Within SevenNet-l3i5 (machine-learned potential), Mg2LaTaO6 (R-3) is found to have a modulus of rigidity (Hill average) of 68.86 GPa, a polycrystalline Young's modulus (Hill) of 177.5 GPa, an elastic modulus C11 of 243.8 GPa, an elastic modulus C12 of 101.0 GPa, an elastic modulus C13 of 84.32 GPa and an elastic modulus C33 of 236.9 GPa. Within PBEsol, Zr2TaMn3 (P4/mmm) (ε = +1.6% along [001], all other strain components zero) is found to have an average nearest-neighbor distance of 2.676 angstrom, a minimum distance from Zr to its nearest neighbors of 2.716 angstrom and a maximum distance from Zr to its first-shell neighbors of 2.756 angstrom. FePtPdNi (Pmm2) (-3.6% biaxial strain in (100), no Poisson relaxation) was studied in PBEsol, where its N(E) within ~0.4 eV of EF equals 0.917 states/eV per atom, its spin polarization ratio near the Fermi energy equals -54.05 %, its max. atomic spin moment ms equals 3.075 Bohr magnetons, its elastic strain energy equals 61.35 meV/atom and its avg. in-plane stress (+ = tension) equals -22.05 GPa. Within PBEsol, Rh3Cu2Ag2 (I4mm) is found to have a N(E) within ~0.4 eV of EF of 0.983 states/eV per atom, a spin polarization ratio near the Fermi energy of -2.70 %, a max. atomic spin moment ms of 0.174 Bohr magnetons and a total energy with respect to the Cmcm-ordered phase of -19.61 meV/atom.